Calculated properties

Task: estimate the r2SCAN result for YNb6Sn6 (space group P6/mmm, #191).
Answer: ρ_calc 8.11 g/cm³, decomposition energy ΔE_d (compound minus competing phases) -21 meV/atom, energy of cohesion 5.15 eV per atom and total DOS at the Fermi energy 0.17 per eV per atom

Task: estimate the DFT code (r²SCAN) result for cubic BN doped with beryllium to a concentration of 10^18.95 cm⁻³ and grown at 1700 °C and anion share 1.
Answer: log₁₀(p/cm⁻³) 18.27, base-10 logarithm of the equilibrium solubility in cm⁻³ 19.79 and chemical-potential supersaturation -0.662 eV

Q: What does r2SCAN give for Y2NiIn (space group Pmc2_1, #26)?
A: The magnetic moment is 0.00 μ_B/atom.

Task: estimate the r2SCAN result for the (001) surface plane of Rb2Zr11NbTe8 (space group Cmmm, #65) (another cut).
Answer: surface energy σ 0.28 J m⁻²

Task: estimate the r²SCAN+rVV10 result for Li3AlS3 (space group C2/c, #15).
Answer: magnetic moment 0.00 μ_B/atom

Task: estimate the HSE06 result for Li2SnPoO6 (space group R3, #146).
Answer: calculated E_gap 2.37 eV

Task: estimate the r2SCAN result for LaThAl4 (space group P6/mmm, #191).
Answer: formation energy -0.51 eV per atom

Q: What does HSE06 give for AgZn2AlS4 (space group I-42m, #121)?
A: The formation energy is -0.93 eV per atom.

Task: estimate the r²SCAN+rVV10 result for KSi2N3 (space group C2, #5) (no spin).
Answer: formation energy -1.10 eV per atom

Task: estimate the r²SCAN+rVV10 result for Lu2HgS4 (space group Fd-3m, #227).
Answer: atomic volume 24.0 Å^3/atom

Task: estimate the DFT code (PBEsol) result for SiC: 4H-SiC with 3 Si added and 2 C removed, structure 98da6d.
Answer: energy change from the start 0.00 eV

Q: What does r²SCAN+rVV10 give for thallous fluoride (space group Pbcm, #57)?
A: The magnetic moment is 0.00 μ_B/atom.

Q: What does VASP (mBJ) give for a 1.15 µm layer of doped (1 × 10¹⁵/cm³) Al2Ga2As3P (remark: an upper limit)?
A: The log₁₀ J_tun at breakdown is -20 A/cm².

Task: estimate the r2SCAN result for rock-salt calcium monoselenide (space group Fm-3m, #225).
Answer: formation energy -2.32 eV per atom
Measurements on it find a formation enthalpy of -368.2 kJ/mol, or -1.908 eV/atom (single crystal, 298 K).

Q: What does r²SCAN+rVV10 give for the (40-1) surface of CoRhO2(OH)2 (space group Cm) (no spin)?
A: The surface energy σ is 1.13 J m⁻².

Q: What does r²SCAN+rVV10 give for KAcPb2 (space group Fm-3m, #225)?
A: The magnetic moment is 0.00 μ_B/atom.

Task: estimate the r²SCAN+rVV10 result for ThSnSb3 (space group P4/nmm, #129).
Answer: atomic volume 29.3 Å^3/atom

Q: What does r2SCAN give for InAlSe2 (space group I4/mcm, #140)?
A: The magnetic moment is 0.00 μ_B/atom.

Task: estimate the VASP (PBEsol with hybrid band edges) result for 10^20 cm⁻³ Zn-doped GaAs from growth at 900 °C and anion share 0.6.
Answer: log₁₀(p/cm⁻³) 19.98, base-10 logarithm of the equilibrium solubility in cm⁻³ 20.26 and chemical-potential supersaturation -0.0969 eV

Q: What does the study of doping limits (r²SCAN, against HSE06's band edges) give for chalcopyrite copper aluminum sulfide?
A: The VBM-referenced Fermi energy at the hole-doping limit is -0.28 eV and the n-type dopability limit below the conduction-band minimum (CBM) is 1.48 eV.

Task: estimate the HSE06+D3 result for β-PbO2 (space group P42/mnm).
Answer: formation energy -0.81 eV per atom
Experimentally, it has a formation enthalpy of -277.4 kJ/mol (plattnerite, 298.15 K).

Task: estimate the r2SCAN result for mercury(II) sulfate (space group Pmn2_1, #31).
Answer: calculated E_g (direct) 2.44 eV

Q: What does our DFT code (PBE) give for B-segregated Σ5(310) grain boundary in Fe (two solute atoms)?
A: The average segregation energy is -2.74 eV per solute, the GB embrittlement potency is -1.14 eV per solute and the GB expansion is 0.508 Å.

Task: estimate the r2SCAN result for the (20-21) surface plane of PtGa (space group P6_3/mmc, #194).
Answer: surface energy σ 1.27 J m⁻²

Q: What does r²SCAN+rVV10 give for Y3ScH (space group Pm-3m, #221)?
A: The atomic volume is 24.1 Å^3/atom.

Task: estimate the r2SCAN result for Zn3AsI3 (space group Amm2, #38).
Answer: magnetic moment 0.00 μ_B/atom

Q: What does r2SCAN give for Heusler ScNi2Sn (space group Fm-3m, #225)?
A: The formation energy is -0.53 eV per atom.

Task: estimate the r²SCAN+rVV10 result for La4Pb (space group I4/m, #87).
Answer: formation energy -0.35 eV per atom

Task: estimate the r²SCAN+rVV10 result for CsScTe2 (space group P6_3/mmc, #194).
Answer: atomic volume 35.4 Å^3/atom

Task: estimate the r2SCAN result for the (103) surface of TiPt2H (space group I-4m2).
Answer: surface energy σ 0.95 J m⁻²

Q: What does our DFT code (r²SCAN) give for 10^19.75 cm⁻³ Be-doped BAs from growth at 900 °C and anion share 1?
A: The log₁₀(p/cm⁻³) is 19.75 and the chemical-potential supersaturation is 0.111 eV.

Q: What does PBE give for the (100) surface plane of potarite (PdHg) (space group P4/mmm, #123)?
A: The surface energy σ is 0.83 J m⁻².